Simulation summary

1. PdSO4 [C2/c, No. 15]: r2SCAN meta-GGA formation energy -1.06 eV/atom
2. Sc-Zr compound ScZr3 [I4/mmm, No. 139], (112) surface: DFT (PBE) E_vac − E_F 4.08 eV
3. TaFeP (tantalum iron phosphide) [Pnma, No. 62]: r2SCAN meta-GGA volume 12.4 Å³ per atom
4. Pd(111) at 150 °C with a lattice strain of +1%: VASP (RPBE) d-band centre (ε_d) -1.44 eV, lowest energy of exchange with the subsurface layer 0.00 eV, frequency of the M–CO stretching mode for atop-bound CO 443 1/cm, desorption temp. 501 K
5. Y2PoO2 [C2/c, No. 15]: HSE06 hybrid DFT volume 19.9 Å³ per atom
6. La4Lu [I4/m]: r2SCAN+rVV10 volume 34.5 Å³ per atom
7. ThIrGe2 [Cmcm]: r2SCAN meta-GGA volume 20.1 Å³ per atom
8. KSrPSe4 [P21/m], interstitial H: r2SCAN+rVV10, against HSE06's band edges depth of the deepest CTL from the closest band edge 1.15 eV, defect donor level below the conduction band edge 1.15 eV, defect acceptor level above the valence band edge 1.34 eV
9. SnSiS3 [Pnma]: r2SCAN+rVV10 calculated energy gap 1.76 eV
10. HgPbP14 (mercury lead phosphide) [Pnma, No. 62]: HSE06 hybrid DFT calculated energy gap 2.03 eV
11. WP (tungsten phosphide) [P-6m2, No. 187]: DFT (PBEsol) formation energy -0.50 eV/atom
12. Cu2ZnSiO4 [C2/m, No. 12]: r2SCAN meta-GGA magnetic moment 0.00 μB per atom
13. Th3Ge2 (thorium germanide) [P4/mbm, No. 127], (201) surface: r2SCAN meta-GGA surface energy γ 1.28 J m⁻²
14. ScZr2Po4Te2 [C2/m, No. 12]: r2SCAN+rVV10 formation energy -0.90 eV/atom
15. Eu-Ni-Ga compound EuNi2Ga3 [Cmcm, No. 63]: r2SCAN meta-GGA calculated energy gap 0.00 eV
16. defective WS2 monolayer with 1 extra Au, 1 extra P, 1 extra W and 2 missing S (model 218129): r2SCAN meta-GGA energy relative to the starting structure -1.01 eV
17. LaAg3O6 (lanthanum silver oxide) [C2/m, No. 12], (001) surface: r2SCAN+rVV10 surface energy γ 0.47 J m⁻²
18. Ag impurity in Rh at 750 °C and −0.5 GPa: PBEsol barriers and modes in the five-frequency model (remark: positive pressure is hydrostatic tension) base-10 logarithm of the solute diffusivity D in cm²/s -20.76
19. GaAs, doped with 10^20.46 cm⁻³ Zn, grown at 900 °C with anion share 0.72: VASP (PBEsol) (remark: in holes, at the solubility limit) base-10 logarithm of the doping limit per cm³ 20.85
20. Ge_(1−x)Si_x (x = 10%) doped with 10^19.5 cm⁻³ Ga and grown at 600 °C: our DFT code (r2SCAN) log10 p (cm^-3) 19.50, chemical-potential supersaturation -0.582 eV
21. BaCdO2 (barium cadmium oxide) [Pnma, No. 62]: r2SCAN+rVV10 crystallographic density D_x 7.02 g/cm^3, signed distance to the hull of all other phases (positive above) -21 meV/atom, E_coh 4.43 eV/atom
22. Li-Ac-Rh compound Li2Ac3Rh7 [R3m, No. 160], (0001) surface: r2SCAN meta-GGA surface energy γ 0.88 J m⁻²
23. RaBaCuSi [Pmmn]: r2SCAN meta-GGA volume 32.0 Å³ per atom
24. PtSi2/Si (type A, doping 2.5 × 10²⁰ cm⁻³): DFT (PBEsol) work of separation 2.38 J m⁻²
25. MgPoO3 [Pnma, No. 62], point defect Li_Mg: the study of a defect (r2SCAN, against HSE06's band edges) defect formation energy (DFE) with E_F at the center of the band gap, under defect-favoring growth conditions -0.23 eV
26. Mg15Os6As2H36 [Imm2, No. 44]: HSE06 hybrid DFT calculated energy gap 3.22 eV
27. ScW3N6 [P63/mcm], (0001) surface: RPBE O adsorption energy (RPBE) 1.43 eV
28. SrPd3S4 (strontium palladium sulfide) [Pm-3n, No. 223], (211) surface: r2SCAN+rVV10 E_vac − E_F 5.25 eV
29. Na2SbF5 [P1, No. 1]: r2SCAN meta-GGA crystallographic density D_x 3.61 g/cm^3, signed distance to the hull of all other phases (positive above) 44 meV/atom [experiment: Na2SbF5 (orthorhombic, P212121): density = 3.541 g/cm³ (X-ray)]
30. chalcopyrite LiGaTe2: r2SCAN+rVV10 volume 29.5 Å³ per atom
31. 0.5-micron InP layer with 3E16/cm³ doping: VASP (mBJ) reverse bias at breakdown 27.6 V, log10 tunneling leakage at breakdown -13 A/cm², drift velocity of electrons at breakdown 0.532 10⁷ cm/s
32. Ru(0001)-supported Pt3Sn with an intermediate rhenium layer (strain −1.7%, temperature 250 °C): VASP (RPBE) lowest energy of exchange with the subsurface layer 1.73 eV, energy of CO adsorption -0.214 eV, frequency of the M–CO stretching mode for atop-bound CO 483 1/cm, ν(C–O) of atop CO 2063 1/cm